Simulation summary

crystal & symmetry & case & theory & remark & result \\
\hline
short-circuited Pt(111)/Hf0.5Zr0.5O2(111)/Pt(111) capacitor with the film in the ferroelectric Pca2_1 phase & - & 6 cation planes thick, ordered alloy, fcc Pt strained to fit the film, abrupt single-domain model, polarization counted from cubic fluorite, with 1/2 O added and 1/2 H added for each outermost cation at its top interface, polarized away from the top interface & PBEsol on r²SCAN+rVV10 geometries & not checked against measurements; an electrode reconstructed; an electrode reconstructed in the reference capacitor & Δ(E_CBM − EF) at the top interface relative to the stoichiometric termination 0.48 eV \\
(2×1)-reconstructed Si(100) surface with one H per dimer atom, of which 6.8 per nm² are then replaced with I & - & recoil ejection of I from the surface, momentum imparted along the outward normal to the topmost atom, I, held to the surface by 1 I-Si bond, 1.18 nm² surface cell at 0 K & r²SCAN molecular dynamics & this method missed its lab check on differences between elements' cohesive energies & recoil energy threshold 3.57 eV; ratio of the threshold recoil energy Tth to the fixed-atom removal energy E_rem 1.30 \\
the gas-phase dissociation WF5(OH) → WF5 + OH & - & - & CCSD(T)//ωB97X-D3(BJ) & not checked against measurements & energy required to break the bond at T = 0 K 4.12 eV \\
(001)Si/SiO2 structure at 1.5% equibiaxial compressive strain & - & Si atom (bonded to 1 H at 1.47 Å, 1 O at 1.65 Å and 2 Si at 2.28 to 2.31 Å; bonded to the added O; 1.2 Å into the Si from the interface) at interstitial O (charge 0; 0.1 Å into the Si from the interface) in a stack & r²SCAN ΔSCF on HSE06 geometries & atoms' shifts narrowly missed their lab check; one small model of the interface; the frozen core made Si's shifts 12% too large in test molecules & silicon 2p core-electron binding energy relative to its average inside the Si with the defect absent 0.88 eV \\
amorphous mixed oxide of indium, gallium and zinc in the atomic proportions 1:4:1 & - & Ga atom (bonded to 5 O at 1.88 to 2.03 Å), sample 8, generated by quenching, no defect introduced & r²SCAN with semicore states & such values missed their lab check; a learned potential made the glass; the sign means little, as η is near 1 & ⁷¹Ga quadrupole coupling constant (C_Q) -21.9 MHz \\
low-cristobalite SiO2(101) (single-silanol coverage: 4.9 nm⁻²) & - & band of the bend of CH bonded to two C and Ir (the 2nd highest in wavenumber of 8 such; 2 modes per cell) at the reacting site after the step O-H* + Ir(EtCp)(cod) → O-Ir(cod)* + EtCpH (cod = 1,5-cyclooctadiene), 1.6 nm² surface cell & r²SCAN+rVV10 & the product may have lower forms & relative weight of the specified vibration in the band 74 % \\
amorphous Co50Ti50 & - & melt-quenched, begun with parallel moments & LDA on PBEsol geometries & a learned potential made the glass & mean magnitude of the local magnetic moments 0.00 μB; maximum local moment size 0.02 μB \\
amorphous In-Ga-Zn oxide (In:Ga:Zn = 2:3:1) & - & O atom (bonded to 2 In and 1 Ga at 1.86 to 2.17 Å), defect-free, quenched sample 7 & LAK on r²SCAN geometries & such values missed their lab check; a learned potential made the glass & ¹⁷O QCC (C_Q) 4.28 MHz \\
V_N near the Si3N4/GaN interface on the polar faces of GaN & - & interface 1 between GaN (Ga face, (0001)) and amorphous Si3N4, 5.1 Å into the Si3N4 & DFT-HSE06 & one site in one model; a metastable level; the glass itself may hold the carrier; includes a wider rearrangement of the stack; the carrier is trapped on other atoms nearby; this method missed its lab check & energy of the +2/+1 transition level relative to the valence-band edge of GaN 0.61 eV \\
interstitial F in amorphous In-Ga oxide (In:Ga = 3:1) & - & mean over sites & HSE06 + transition-state theory with r²SCAN prefactors & a learned potential made the glass; not checked against measurements; a lower hop is often missed; one hop doesn't show how mobile it is & log₁₀(k/s⁻¹) for the lowest-barrier F hop to another site, q = -1, 100 °C 0.1; log₁₀(k/s⁻¹) for the lowest-barrier F hop to another site, q = -1, 250 °C 3.7; log₁₀(k/s⁻¹) for the lowest-barrier F hop to another site, q = -1, 400 °C 5.7 \\
the gas-phase ligand exchange SiHCl2CH2CH3 + Zn(C2H5)2 → SiHCl(CH2CH3)2 + Zn(C2H5)Cl & - & - & ωB97X-D3(BJ) & - & change in entropy from reactants to products at 298 K and 1 bar -4.1 J/(mol K); zero-point energy difference (products minus reactants) 2.9 kJ mol⁻¹ \\
wurtzite gallium(III) nitride & P63mc & vacancy–iron defect pair (V_Ga–Fe_Ga), M_tot = 6 μ_B at q = -2, M_tot = 5 μ_B at q = -3, metastable state at q = -3 & HISS + one-dimensional multiphonon theory with HSE06 coupling & the spin is unsure; such values missed their lab check badly, and real capture can be far faster & electron trapping cross-section at room temperature, direct multiphonon mechanism, trap charge -2 before capture 3.5e-21 cm² \\
BN & F-43m & Ce on B's site & DD-RSH-CAM & not converged with the cell's size; not checked against measurements & zero-phonon line for hole capture in charge state 0 4.21 eV; Franck–Condon shift for hole capture at charge 0 0.49 eV; mean phonon energy ħω for hole capture at q = 0 136 meV; HR factor S, lower limit (h⁺ capture, charge state 0) 3.6; crossing-point barrier for nonradiative multiphonon hole capture by the center in charge state 0 6.99 eV; emission maximum assuming radiative hole capture by a center of charge 0 3.71 eV \\
amorphous In-Ga-Zn oxide (In:Ga:Zn = 2:1:3) & - & O atom (bonded to 2 In, 1 Ga and 1 Zn; 2.88 Å from the defect) at an O vacancy holding one H (charge -1; as H on metal; the missing O was bonded to 2 In and 2 Zn; nearest metals Zn at 1.8 Å, Zn at 1.9 Å, In at 2.4 Å, In at 3.1 Å and Zn at 3.5 Å) & HSE06 on r²SCAN geometries & such values missed their lab check; a learned potential made the glass; the structure isn't a minimum in HSE06; it may ionize in a larger cell; metals trap two of the electrons, and in HSE06 such forms are almost never as stable as charge +1 & ¹⁷O QCC (C_Q) 2.26 MHz \\
HfZrO4 & Pc & W on Hf's site next to interstitial H, polar orthorhombic phase, Hf and Zr in alternate (001) planes, charge -2, C1 symmetry, local vibrational mode: the 3rd highest of 3 & DFT-r2SCAN & may lie within the host's longitudinal optical band & ¹⁶O → ¹⁸O isotope shift of the harmonic frequency for a nearby O atom -4.3 cm^-1 \\
monoclinic hafnia & - & nitrogen–titanium defect pair (N_i–Ti_Hf), charge state +2, C1 symmetry & DFT-r2SCAN & - & interatomic distance d_N–O from the defect N, averaged over 2 adjacent O atoms 1.366 Å; net μ_spin 1 μB \\
Lu2Ni2Al & Immm & (111) single crystal, in-plane transport perpendicular to [1-10], fully diffuse surface scattering (p = 0) & r²SCAN + a Boltzmann size-effect model & not checked against measurements; its bulk resistivity comes from a calculation that missed its lab check & ρ(295 K) of a square wire, w = h = 5 nm 47.3 micro-ohm cm; ρ(295 K) of a square wire, w = h = 10 nm 34.6 micro-ohm cm; ρ(295 K) of a square wire, w = h = 20 nm 28.3 micro-ohm cm \\
bare Ir(111) substrate & - & ordered monolayer of the thiol C6H6S (R-SH → RS* + ½ H2, R = phenyl), grafting density 5.24 molecules/nm², 2 per simulation cell & optB88-vdW on rev-vdW-DF2 geometries & this kind of calculation missed its lab check; such changes were mostly too negative; noisy by about 0.05 eV & work function change upon coating -2.58 eV \\
hydroxylated α-Al2O3(0001) (15.3 bridging OH nm⁻²) & - & reaction O-AlH2(NMe3)* + H2O → O-AlH(OH)(NMe3)* + H2 (co-reactant's ligand exchange; following O-H* + AlH3(NMe3) → O-AlH2(NMe3)* + H2; the grafted Al is bonded to one O and one OH of the surface), cell area 1.37 nm² & HSE06-D3(BJ)//r²SCAN+rVV10 & - & calculated energy gap of the unreacted thin slab including surface states 5.66 eV; highest occupied level of the slab relative to the vacuum level before the reaction -6.30 eV; E_LUMO − E_vac of the slab before reaction -0.64 eV; calculated band gap of the thin slab at the transition state (surface states included) 5.21 eV; calculated thin-slab Eg including surface states after reaction and desorption of any gaseous byproduct 5.04 eV; position of the slab's highest filled level on the vacuum scale following the reaction and release of any volatile product -5.72 eV \\
amorphous indium gallium oxide with an atomic In:Ga ratio of 2:1 & - & metal with a share of the trapped electrons at an O vacancy (charge 0) & DFT-r2SCAN & such values missed their lab check, which had only other elements; a learned potential made the glass; some sites may ionize in a larger cell; some sites aren't minima in HSE06; some sites include a lasting rearrangement of the glass & mean magnitude of the ¹¹⁵In quadrupolar coupling constant C_Q over 40 sites where that atom is In 211 MHz; min abs(C_Q) for ¹¹⁵In over 40 sites where that atom is In 25 MHz; unsigned quadrupolar coupling C_Q of the ¹¹⁵In nucleus, greatest value among 40 sites where the species is In 400 MHz; standard deviation (1σ) of the magnitude of the ¹¹⁵In quadrupolar coupling constant C_Q over 40 In sites 91 MHz; mean absolute ¹¹⁵In NQCC (C_Q) for the 5 sites with 3 O in the first coordination shell 280 MHz; mean absolute ¹¹⁵In NQCC (C_Q) for the 16 sites with 4 O in the first coordination shell 226 MHz \\
gaseous YO(OH) & - & name: hydroxooxoyttrium & binary-encounter-Bethe (BEB) theory on Hartree-Fock orbitals with an ωB97M-V threshold & not checked against measurements & electron-impact total ionization cross section (TICS) at 10 eV 0.196 Å²; electron-impact total ionization cross section (TICS) at 12 eV 0.856 Å²; electron-impact total ionization cross section (TICS) at 15 eV 2.10 Å²; electron-impact total ionization cross section (TICS) at 20 eV 3.88 Å² \\
B2H6 adsorbed on hydroxylated wurtzite ZnO(0001) with 5.6 bridging OH per nm² & - & not dissociated, surface concentration 0.92E14 cm-2 & r²SCAN+rVV10 & not checked against measurements; the slab has an unscreened polarization field; at best metastable, as a reacted form is lower in r2SCAN+rVV10 & adsorption energy, negative when adsorption is favourable -0.41 eV \\
the first intermediate in the aqueous cleavage of the Ge-Ge bond of Ge(GeH3)(OH)2-GeH3 (a cluster model of germanium) by OH⁻ & - & 6 further explicit waters, etchant at 1 mol/L, associative path; at this point: adduct & ωB97M-V/SMD//B3LYP-D4 & - & Ge-Ge WBO (bond to leaving group) 0.92; partial charge on the central Ge from IAO population analysis 0.92 e; IAO partial charge of the leaving germanium atom 0.22 e \\
amorphous mixed oxide of indium, gallium and zinc in the atomic proportions 1:1:2 & - & O atom (neighbours Zn at 1.96 Å (which has 3 O), Ga at 2.03 Å (3 O), In at 2.13 Å (5 O), Zn at 2.19 Å (4 O); 2.96 Å from the defect) at an O vacancy (charge 0; the missing O was bonded to 2 In, 1 Ga and 1 Zn; nearest metals Ga at 1.6 Å, In at 1.9 Å, Zn at 2.3 Å, In at 2.7 Å and Ga at 3.0 Å) & r²SCAN with half a core hole & such values missed their lab check; a learned potential made the glass; includes a lasting rearrangement of the glass & O K-edge XANES onset shift (same atom, with defect minus without) -0.49 eV; O K-edge absorption centroid shift relative to the same atom without the defect -0.48 eV \\
zinc-blende GaAs & F-43m & Be on Ga's site next to N on As's site, charge -1, C3v symmetry, local vibrational mode: the 4th highest of 4, 2-fold degenerate & DFT-r2SCAN & - & isotopic shift in harmonic frequency on replacing the defect's ¹⁴N with ¹⁵N -2.5 cm^-1 \\
GeO2 film on the Ge(001) substrate & - & O atom (bonded to 2 Ge at 1.77 to 1.83 Å with an angle of 134°; 2.8 Å from the defect's centre; 4.8 Å into the amorphous GeO2 from the interface) at an O vacancy (charge 0; 3.5 Å into the amorphous GeO2 from the interface) in a stack & DFT-HSE06 & one small model of the interface & ground-state IAO charge of O -0.81 e \\
amorphous Ga-Zn oxide (Ga:Zn = 1:5) & - & 12 Ga atoms, defect-free, quenched sample 5 & r²SCAN with semicore states & such values missed their lab check; a learned potential made the glass & mean absolute ⁷¹Ga NQCC (C_Q) over all Ga nuclei 15.0 MHz \\
a 2-atom Mg cluster on bare ZrN(100) & - & lowest flat-lying form & r²SCAN+rVV10 & - & minimum Mg-Mg interatomic distance in the cluster 3.15 Å; nearest-neighbour distance to surface N 2.20 Å; net Hirshfeld spin moment of the cluster 0.0 μB; adhesion energy of the cluster to the support, without cluster relaxation energy (positive = attractive) 2.93 eV \\
monoclinic ZrO2 & P21/c & La on Zr's site next to a vacancy of O, charge +1, on the O site with 3 Zr at 2.05 to 2.16 Å, atom: O with 2 Zr at 2.00 to 2.11 Å and 1 La at 2.23 Å, 2.2 Å from the defect & r²SCAN ΔSCF & such values missed their lab check & O 1s BE shift referenced to the same crystallographic site in the pristine host -0.15 eV; O 1s core-level binding energy shift relative to the average over O sites in the perfect crystal -0.38 eV; initial-state contribution to the O 1s core-level shift relative to the same site in the perfect crystal -0.18 eV; final-state term of the O 1s CLS (referenced to the equivalent site in the defect-free bulk) 0.03 eV \\
IGZO (InGaZnO4) & P2/m & gold substitutional on gallium, Ga and Zn ordered in rows, charge -1, spin 1/2, about Cs symmetry, nucleus: O with 1 Au at 2.07 Å and 3 In at 2.17 to 2.21 Å, 2.07 Å from the atom with the most spin & DFT-HSE06 & - & spin-up minus spin-down p occupation in the atom's PAW sphere 0.061 electrons \\
aqueous half-reaction [CeF4(H2O)4] + e⁻ ⇌ [CeF4(H2O)3]⁻ + H2O & - & - & LC-ωPBE-D3(BJ)/SMD//B3LYP-D4 with no outer waters and a literature proton hydration energy & the same calculation in ωB97M-V/SMD missed its lab check; the method's mean absolute error on like measurements is 0.44 V & standard redox potential (vs. SHE) 0.92 V \\
antipolar orthorhombic (Pbca) Hf0.75Zr0.25O2 with Al on 6.25% of the cation sites and compensating vacancies on 1.56% of the O sites & - & stress-free, one quasi-random Hf23Zr7Al2O63 cell & r²SCAN+rVV10 & not checked against measurements & energy above the polar orthorhombic phase (Pca2_1) -3.3 meV per formula unit \\